Computed values

rev-vdW-DF2 run on clean Pd(111) single-crystal surface, ordered monolayer of the amine C4H11N (R-NH2 → RNH2*, R = butyl) (remark: not checked against measurements; r2SCAN+rVV10's magnetism here may be an artefact; a small difference, which magnifies errors) finished: incremental reaction energy per added molecule (3.81 → 4.36 nm⁻², negative if exothermic) = -0.5 eV, incremental reaction energy per added molecule (4.36 → 5.09 nm⁻², negative if exothermic) = -0.7 eV